Computed values

A two-dimensional (2D) nanosheet of ScSbSe2Te was studied in r2SCAN+D3(BJ), where its theoretical band gap equals 0.86 eV.